## CH2CHC adsorbed on Ru(10-11)
rev-vdW-DF2 results
nearest-neighbour C_ads–Ru_surf distance: 2.07 Å
d_max(C-C) within the adsorbate: 1.46 Å
maximum C-H bond length within the adsorbate: 1.13 Å